Formula  Symmetry  Case  Theory  Remark  Result
AlN (wurtzite), Li content 4.17% and Hf content 8.33% of cation sites  -  stress-free, one quasi-random Al42Hf4Li2N48 cell, single domain  r2SCAN+rVV10  not checked against measurements  stress-form piezoelectric constant (e33) 1.82 C m⁻²; stress-form piezoelectric constant (e31) -0.64 C m⁻²; stress-form piezoelectric constant (e15) -0.30 C m⁻²; piezoelectric modulus e31,f of a laterally clamped film -1.32 C m⁻²
TiN (titanium(III) nitride)  Fm-3m  in uniaxial strain normal to (110), lateral lattice held  DFT (r2SCAN)  run without spin, though a magnetic state lies lower at the highest stress; past the first instability in r2SCAN  tensile stress (true) at 9% extension 37.2 GPa; tensile stress (true) at 12% extension 44.7 GPa; tensile stress (true) at 15% extension 50.3 GPa; tensile stress (true) at 18% extension 54.2 GPa; tensile stress (true) at 21% extension 56.8 GPa; tensile stress (true) at 24% extension 58.0 GPa
the reaction NH3* + Br* → NH2* + HBr* on Al-terminated Al3Ti(110)  -  -  RPBE//rev-vdW-DF2  not checked against measurements  surface reaction energy ΔE, each adsorbate in its own cell 1.05 eV
Ni(EtCp) adsorbed on Ni(111)  -  -  RPBE//rev-vdW-DF2  the same calculation in rev-vdW-DF2 missed its lab check  formation energy relative to Ni(s), CH4(g) and H2(g) 7.96 eV
(-111) facet of monoclinic HfO2 hydroxylated to 2.3 terminal and 2.3 bridging OH sites per nm²  -  band of the rock of CH3 bonded to Si (the highest in wavenumber of 3 such; 3 modes per cell) at the reacting site after the step O-H* + SiMe3(NMe2) → O-SiMe3* + HNMe2, 1.3 nm² cell  DFT (PBEsol)  not checked against measurements; the product may have lower forms  IR intensity per cell from the dynamic dipole normal to the surface 0.5 km/mol
nitrogen-on-oxygen substitutional defect in amorphous indium-gallium-zinc oxide (In:Ga:Zn molar ratio of 5:1:6)  -  at an O site originally bonded to Zn at 2.02 Å, Zn at 2.03 Å, In at 2.17 Å, In at 2.19 Å  hybrid DFT (HSE06)  a learned potential made the glass; not checked against measurements, and a related check on crystals missed; a single hole may be bound too weakly; one site in one model  trap depth E_c − E_t (+/0) 0.37 eV; trap depth E_c − E_t (0/−) 0.35 eV; trap level E_t − E_v (+/0) 1.74 eV; trap level E_t − E_v (0/−) 1.76 eV
AlF/W(110)  -  1.14 nm² cell  rev-vdW-DF2  -  WF at 10.5 per nm² 5.13 eV; q_Bader per adsorbate (average, 10.5 nm⁻²) 0.55 e; WF at 11.4 per nm² 5.17 eV; q_Bader per adsorbate (average, 11.4 nm⁻²) 0.62 e; WF at 12.3 per nm² 5.48 eV; q_Bader per adsorbate (average, 12.3 nm⁻²) 0.63 e
a Si dangling bond (backed by three Si) near the interface of HfO2/SiO2 on Si(001)  -  0.6 Å into the Si from interface 4, the lower (001) face of Si against SiO2, total charge 0, reaction: Si• + HF → Si-F + H  RPBE  one path at one site in one model; the released atom ends up bonded, not free; the reactants have a lower arrangement; not checked against measurements  forward reaction barrier 1.10 eV; energy of reaction (final minus initial state) 0.01 eV